Simulation summary

Task: estimate the optB88-vdW//r2SCAN+rVV10 result for bis(tert-butylimido)bis(dimethylamido)molybdenum adsorbed on a full inhibitor layer of butylphosphonic acid (bound by BuPO3H2 → PC4H10O3* + ½ H2; 5.4 per nm²), less one molecule per cell, on pristine W(110) (lateral cell area: 1.48 nm²) (remark: not checked against measurements; the reference layer relaxed to a lower form).
Answer: molecular adsorption energy (negative if bound) -0.93 eV

Task: estimate the scalar-relativistic ωB97M-V result for an isolated pair of neutral Ti and Hf atoms (lowest electronic state found, relative to the separate atoms) (remark: not checked against measurements; lacks spin-orbit coupling, which matters here).
Answer: interatomic potential at 1 Å 129.9 eV, interatomic potential at 1.1 Å 80.95 eV, interatomic potential at 1.2 Å 50.46 eV, interatomic potential at 1.3 Å 30.83 eV, interatomic potential at 1.4 Å 18.37 eV and interatomic potential at 1.5 Å 10.57 eV